First-principles data

Formula; Case; Method; a_iso(¹¹B) [MHz]; ¹¹B anisotropic hyperfine constant b (A∥ = a + 2b) [MHz]; C_Q(¹¹B) [MHz]; Atomic spin population (Voronoi partitioning) [electrons]
cubic BN; carbon–vacancy complex (C_B–Va_B), charge +1, spin 3/2, about Cs symmetry, nucleus: B with 4 N at 1.53 to 1.58 Å, 1.53 Å from the atom with the most spin, mean of 4 alike; PBEsol on HSE06 geometries; -4.55; 0.94; 0.31; 0.002